RPBE//r2SCAN+rVV10 predicts that the reaction O-Cu(acac)* + H2 → O-CuH* + Hacac (co-reactant's ligand exchange; following O-H* + Cu(acac)2 → O-Cu(acac)* + Hacac; the grafted Cu is bonded to one O of the surface) on α-cristobalite SiO2(101) with 4.9 single silanols per nm² (1.63 nm² cell) (remark: not checked against measurements) has an adsorption energy before reaction (negative if bound) of 0.24 eV, a reaction energy (from the separated reactants to the separated products) of 0.85 eV, a reaction energy (from the separated reactants to the adsorbed products, before desorption) of 0.80 eV and a desorption energy of the gaseous product of 0.06 eV.
r2SCAN-D4//ωB97X-D3(BJ) predicts that the gas-phase dissociative electron attachment e⁻ + NbCl4(OSiMe3) → NbCl4⁻ + OSiMe3 (remark: not checked against measurements) has a thermochemical threshold energy at 0 K of 1.64 eV.
DFT (LDA) predicts that polar orthorhombic Hf0.5Zr0.5O2 (No. 29) with 3.12% of the anions replaced by N and 1.56% of the O sites vacant to balance charge (epitaxially strained to the (111) plane of the polar phase at 0% biaxial strain, in its own lowest-energy orientation, single Hf16Zr16O61N2 SQS) (remark: not checked against measurements) has a shortest edge of the pseudocubic cell of 5.000 Å, a middle edge of the pseudocubic cell of 5.032 Å and a longest edge of the pseudocubic cell of 5.202 Å.
DFT (r2SCAN) predicts that tin(IV) oxide [P42/mnm, no. 136] (rutile-type, tension parallel to [001] (other stress components fully relaxed)) has a true tensile stress (at 1% tensile strain) of 3.21 GPa, a true tensile stress (at 2.5% tensile strain) of 7.60 GPa, a true tensile stress (at 5% tensile strain) of 14.1 GPa, a true tensile stress (at 7.5% tensile strain) of 19.6 GPa, a true tensile stress (at 10% tensile strain) of 24.1 GPa and a true tensile stress (at 12.5% tensile strain) of 27.7 GPa.